formula & symmetry & case & functional & remark & highest Γ-point phonon frequency [1/cm] \\
\hline
tetragonal Co-Ni-Al compound Co$_{2}$NiAl & #123 & at p = 6 GPa & BEEF-vdW & without LO-TO splitting & 360 \\
Y3Fe2Zn & P4/mmm & - & r2SCAN meta-GGA & without LO-TO splitting & 187 \\
HfZr2MoN4 & P-6m2 & - & DFT (PBEsol) & without LO-TO splitting & 643 \\
L12 TiPd3 & Pm-3m & - & DFT (PBEsol) & without LO-TO splitting & 220 \\
tetragonal Mg-Sc-Y compound MgScY & #107 & - & DFT (PBEsol) & without LO-TO splitting & 218 \\
trigonal Mg$_{3}$Hg$_{3}$S$_{4}$Se$_{2}$ & #156 & in the unit cell of Cd$_{3}$Hg$_{3}$S$_{4}$Se$_{2}$ & r2SCAN meta-GGA & without LO-TO splitting & 357 \\
rhombohedral Ba-Cu-Zn-In compound BaCuZnIn & #160 & - & HSE06 hybrid DFT & without LO-TO splitting & 172 \\
rhombohedral Ba$_{2}$PI & #160 & - & r2SCAN meta-GGA & without LO-TO splitting & 219 \\